When a C atom (bonded to 3 H and C; one of 2 alike) of intact adsorbed AlMe2(OiPr) on SiO$_2$ (amorphous, 4.1 surface OH per nm²) (coverage 0.69 per nm²) is calculated with HSE06 ΔSCF on r2SCAN+rVV10 geometries (remark: its lab check passed, but had no case like this; one small patch, and a learned potential made the glass; the surface is metastable, as it has a lower form; at best metastable, as a reacted form is lower), the C 1s BE (vs. E$_{vac}$ of the adsorbate-free surface, one-point calibration to experiment) is 290.59 eV.

When a C atom (in C6H12; bonded to H and 2 C, and to Ru of the surface; C-C 1.49 to 1.54 Å, C-surface Ru 2.17 Å) of reacted 3-hexyne (turned into C6H11 (with H from the slab, on H and Ru)) on Ru(0001), with a full layer of H in fcc hollows (coverage 0.99 per nm²) is calculated with r2SCAN ΔSCF on r2SCAN+rVV10 geometries (remark: its lab check passed, but had no case like this; other products may be lower), the binding energy E$_b$ of the carbon 1s level with respect to the Fermi energy after calibration to one experimental line is 283.54 eV.

When a C atom (bonded to 2 H, C and Ru) of intact adsorbed RuCpEt(CO)2 on Mo(110)-(2×1) with 0.5 ML of O in threefold hollow sites (coverage 0.89 per nm²) is calculated with r2SCAN ΔSCF on r2SCAN+rVV10 geometries (remark: its lab check passed, but had no case like this), the binding energy E$_b$ of the carbon 1s level with respect to the Fermi energy after calibration to one experimental line is 283.26 eV.

When a C atom (in CF; bonded to F, and to O and Al of the surface) of reacted CF2 (split into CF (on Al and O) and F (on Al)) on bare, unpassivated (0001) surface of the α polymorph of Al$_2$O$_3$ (coverage 0.73 per nm²) is calculated with r2SCAN ΔSCF on r2SCAN+rVV10 geometries (remark: its lab check passed, but had no case like this; other products may be lower; less sure, as electrons probably drifted into a level that the hole pulls down), the C 1s BE (vs. E$_{vac}$ of the adsorbate-free surface, one-point calibration to experiment) is 293.77 eV.